DFT results

| Compound | Space group | Case | lab value | Method | Remark | Mean electron effective mass [m_e] |
|---|---|---|---|---|---|---|
| MgCdGe2O6 | Pmn21 | - | - | PBE | - | 0.26 |
| Mo2SSe3 | - | sheet, -0.75% equibiaxial in-plane strain | - | PBEsol | doubtful | 0.65 |
| Li4ScNbN4 | P2/m | - | - | PBEsol | - | 0.58 |
| MgAl2SiO6 | P-6m2 | - | - | vdW-DF-C09 | - | 0.37 |
| AlScN2 | P3m1 | - | - | vdW-DF2 | - | 0.43 |
| CdCl2 | R-3m | +3% biaxial strain in the (0001) plane, other dimensions held | - | PBE+D3 | - | 0.39 |
| TlCaBr3 | Pm-3m | at the lattice parameters of CsCaBr3 | - | PBEsol | - | 0.47 |
| Ba3Hf2SnO9 | P-3m1 | - | - | PBEsol | - | 0.69 |
| PbSi5N8 | Pm | - | - | r²SCAN | - | 0.57 |
| La2ScAlO6 | P4/mmm | - | - | PBEsol | - | 0.58 |
| Zn2SeTe | P3m1 | -3.6% uniaxial strain along [0001] | - | GLLB-SC | - | 0.13 |
| Na2Zn2CSe | P4mm | uniaxial [001] strain of +2.4%, laterally clamped | - | PBEsol | - | 0.12 |
| GaAlO3 | R3c | +1.6% strain applied along the [0001] axis | - | PBEsol | - | 0.32 |
| BeCd2HgTe4 | Pm | under biaxial strain of +1.5% in the (010) plane | - | AM05 | - | 0.06 |
| GeSi4 | C2/m | +1% strain applied along the [010] axis | - | LDA | - | 0.27 |
| perovskite KZnF3 | - | - | - | PBE+D3 | - | 0.79 |
| ZrWO5 | Pm | -1% biaxial strain in the (001) plane | - | GLLB-SC | doubtful | 0.89 |
| RbKBrI | P4/mmm | - | - | PBE+D3 | - | 0.36 |
| AlSe | - | sheet, at the lattice parameters of GaSe | - | PBEsol | - | 0.49 |
| LiBiMoO6 | Imma | - | - | r²SCAN | - | 0.99 |
| LuScSi2S7 | C2 | under 8 GPa | - | r²SCAN | - | 0.73 |
| high tridymite (SiO2) | - | - | SiO2 (amorphous): electron mass = 0.5 m_e (film, tunnelling effective mass, thermally grown thin oxide, Fowler-Nordheim tunnelling) | PBE | - | 0.59 |
| Cs2SiF6 | Fm-3m | at the lattice parameters of Tl2SiF6 | - | PBEsol | - | 0.48 |
| cubic GaP | - | (001)-plane biaxial strain: +2.4%, cell clamped out of plane | unstrained GaP (zincblende, F-43m): electron mass = 0.34 m_e | PBEsol+D3 | - | 0.08 |
| OICl | R-3 | - | - | RPBE+D3 | - | 0.68 |
| Cd5Zn5S2Te8 | Cm | (100)-plane biaxial strain: +2%, cell clamped out of plane | - | LDA | doubtful: the gap is so narrow that the bands may be inverted | 0.06 |
| W4SSe7 | P3m1 | under biaxial strain of +1.6% in the (0001) plane | - | rev-vdW-DF2 | - | 0.47 |
| GeBi2Sb2Te7 | P3m1 | - | - | rev-vdW-DF2 | doubtful: the gap is so narrow that the bands may be inverted | 0.11 |
| ZnInAlO4 | Imma | - | - | PBE | - | 0.24 |
| Zn2SiGeN4 | Pc | under biaxial strain of -1% in the (001) plane | - | PBEsol | - | 0.26 |
| SnGeO2 | P4mm | - | - | r²SCAN+rVV10 | - | 0.26 |
| Cs2SnPbI6 | P4/m | - | - | PBE | - | 0.17 |